Simulation summary

We ran r2SCAN+rVV10 on GaN(0001) (initially 0.75 ML NH2 + 0.25 ML NH3 filling the Ga top sites) with 5.7 Cl atoms per nm² in place of NH2 (1.05 nm² cell) (remark: from a provisional projection; the polar slab has an unscreened field) and found that its average ICOHP of the Cl-Ga bonds for added Cl coordinated to 1 Ga is -6.13 eV and its mean ICOBI per Cl–Ga bond, added Cl with 1 Ga neighbors is 0.75. We ran r2SCAN+rVV10 on initially bare GaAs(110), after adsorbing 2.2 HCl per nm² (1.35 nm² cell) (remark: from a provisional projection) and found that its average ICOHP of the Cl-Ga bonds for added Cl coordinated to 1 Ga is -6.41 eV and its mean ICOBI per Cl–Ga bond, added Cl with 1 Ga neighbors is 0.86.